r2SCAN predicts that Ge has an electron-phonon coupling λ with 0.05 holes per atom in r2SCAN of 0.227, a logarithmic mean energy of the phonons that couple with 0.05 holes per atom in r2SCAN of 20.3 meV, a superconducting temperature by anisotropic theory with 0.05 holes per atom in r2SCAN of 0.0 K and a superconducting temperature with 0.05 holes per atom in r2SCAN of 0.0 K.
PBEsol, from the optical spectrum predicts that La2NiP2 [P63/mmc, #194] (wavelength: 633, thickness: 10) has a plasma energy of the free electrons of 2.09 eV.
r2SCAN predicts that Ti3Zn2Al2 [Cmmm, #65] (remark: the magnetic order is undecided) has a largest atomic moment of 0.71 μB, a magnetisation of 0.00 T, a size of the spin polarisation at Fermi level of 0.00 % and a lead of parallel spins over the best other order of -4 meV per magnetic atom.
an optimally tuned hybrid predicts that Rb5ErO4 [Pmmn, #59] (remark: 4f levels left out) has a calculated band gap of 4.32 eV.
r2SCAN gives Ca3RhC4 [Immm] a root-mean-square Fermi velocity of 3.87 10⁵ m/s, a plasma frequency along a of 3.27 eV, a plasma frequency along b of 4.97 eV and a plasma frequency along c of 1.42 eV.
Boltzmann equation in r2SCAN predicts that Bi4ZnO9 [P2/c, #13] has a share of the lattice thermal conductivity that is tunnelling between modes at 300 K by the Boltzmann equation in r2SCAN of 25.43 %, a ratio of the lattice thermal conductivity in r2SCAN at 300 K in the best direction to that in the worst of 1.17, a lattice thermal conductivity in r2SCAN at 300 K in the worst direction of 1.51 W/(m K), a mean width of the phonons, as a share of their frequency, in r2SCAN at 300 K of 3.4 % and a mean lattice thermal conductivity at 300 K by the Boltzmann equation in r2SCAN of 1.60 W/(m K).
r2SCAN predicts that TaZnAl [Amm2, #38] has a volume of 14.9 Å³/atom.
HSE06 gives NaGaP [P-3m1, #164] a calculated band gap of 0.00 eV.
the Bethe-Salpeter equation for an X-ray absorption spectrum (on r2SCAN's bands) gives MgGa2SiN4 [I-42m, #121] a cross-section at the first peak of the N K edge by the Bethe-Salpeter equation of 2.76 Mb.
HSE06 gives SrV3O7 [Pmmn, #59] a calculated band gap of 3.71 eV.
r2SCAN gives ordered Ta0.25Nb0.75 [Fm-3m, #225] a spin polarisation of the current, negative for the minority spin of 0.00 %, a lowest plasma frequency of any direction of 8.83 eV, a highest plasma frequency of any direction of 8.83 eV, a resistivity times mean free path of 4.2 10⁻¹⁶ Ω m², a resistivity times mean free path, along the best axis of 4.2 10⁻¹⁶ Ω m² and a resistivity times mean free path, along the worst axis of 4.2 10⁻¹⁶ Ω m².
G0W0 from r2SCAN predicts that SrNb2O4 [Pbcm, #57] has a complexity factor of the electrons by G0W0 of 6.6, an electron mass by G0W0, in the lightest direction of 0.73 mₑ, an electron mass by G0W0, in the heaviest direction of 0.91 mₑ, an assured complexity factor of the electrons by G0W0 of 4.5 and an assured density-of-states mass of the electrons by G0W0 of 2.14 mₑ.